Computed values

compound & space group & system & theory & remark & result \\
\hline
trigonal HgGe5Si2SbAs & P3m1, no. 156 & - & HSE & - & calculated bandgap 0.40 eV \\
Zr2GaC & P63/mmc & - & r²SCAN & - & magnetization M 0.00 μB per atom \\
Sn5Ge & Ccce & temperature: 300 & HSE & - & lattice thermal conductivity (LTC) along the highest-LTC direction, HSE06-BTE, 300 K 10.84 W m-1 K-1; direction-averaged LTC in the isotopically pure limit at 300 K (phonon BTE at the HSE06 level) 10.32 W m-1 K-1; fraction of the scattering of heat-carrying phonons arising from four-phonon (4ph) processes in an HSE06 Boltzmann transport calculation at 300 K 11.8 %; phonon MFP at 50% of cumulative κ_L at 300 K from the HSE06 Boltzmann transport equation 515.9 nm; κ_ph(300 K) along a from HSE06 Boltzmann transport calculations 10.84 W m-1 K-1; HSE06 phonon thermal conductivity in the b direction at 300 K from Boltzmann transport theory 10.81 W m-1 K-1 \\
monoclinic NbP2 (niobium diphosphide) & C2/m, no. 12 & - & GGA-PBEsol & - & shear modulus 110 GPa; elastic modulus 271 GPa \\
orthorhombic Pd3MgO6 & Cmmm, no. 65 & - & HSE & - & calculated direct band gap 1.39 eV; density 6.78 g/cm³; decomposition energy (negative if stable) 25 meV per atom \\
trigonal Ba3BiC3H3TeIF6 & P3, no. 143 & no spin & rev-vdW-DF2 & - & density 5.08 g/cm³ \\
CuMg2Se6 & P21/c & - & r2SCAN+rVV10, for the best-conducting or the mean polarisation & - & lowest plasmon excitation energy (polarization-averaged or polarized along the best-conducting direction) 1.07 eV \\
rhombohedral Bi3LaGe3Se9S3 & R3c, no. 161 & - & HSE & - & calculated bandgap 1.86 eV \\
orthorhombic Sr2OI2 & Ibam, no. 72 & - & r2SCAN, without spin-orbit coupling, over all directions & - & electron effective mass 0.52 m₀ \\
orthorhombic WCdCu2O6 & Pbca, no. 61 & - & r2SCAN+U & - & density 6.71 g/cm³; decomposition energy (negative if stable) 67 meV per atom \\
Pd2Ga2O7 & P2/m & (105) surface & r²SCAN & perhaps lowered by a distortion & surface energy γ 1.19 J m-2 \\
tetragonal Al2GaInN4 & P-4m2, no. 115 & - & r²SCAN & - & shear modulus 100 GPa; elastic modulus 254 GPa \\
rhombohedral Nb2Au3Ag3Te8 & R3m, no. 160 & - & r2SCAN+rVV10 & - & ΔE_f -0.25 eV atom⁻¹ \\
Li4FeH6 & R-3c & - & HSE & - & calculated direct band gap 3.89 eV \\
cubic AlAu3 & Pm-3m, no. 221 & - & r²SCAN & - & rms Fermi velocity 12.70 10⁵ m/s; ħω_p,a 8.62 eV; unscreened plasma frequency along b 8.62 eV; ħω_p,c 8.62 eV \\
(110)-oriented tetragonal ReMo4Si3 surface & I4/mcm, no. 140 & - & r²SCAN & - & workfunction 4.77 eV \\
(105)-oriented orthorhombic Ti4ScN5 surface & Immm, no. 71 & - & r²SCAN & - & workfunction 2.51 eV \\
hexagonal CdTe (cadmium telluride) & P6422, no. 181 & - & r2SCAN+rVV10 & - & magnetization M 0.00 μB per atom \\
monoclinic InSi2P & P21, no. 4 & - & r2SCAN+rVV10 & - & calculated direct band gap 1.10 eV \\
LiBa2InTe3 & P3m1 & - & r2SCAN+rVV10 & - & incompressibility 23 GPa \\
rhombohedral alite (tricalcium silicate) & - & (10-14) face & r²SCAN & - & surface energy γ 1.16 J m-2 \\
rutile-type copper(II) fluoride & P42/mnm, no. 136 & - & r²SCAN & - & shear modulus 18 GPa; elastic modulus 49 GPa \\
cubic BeMgSi & F-43m, no. 216 & - & r²SCAN & - & density 2.27 g/cm³; decomposition energy (negative if stable) 157 meV per atom; cohesive energy of the solid 3.34 eV atom⁻¹; Fermi-level density of states 0.10 per eV per atom \\
tetragonal Be5Li2P4 & P-42m, no. 111 & - & r2SCAN+rVV10 & - & magnetization M 0.00 μB per atom \\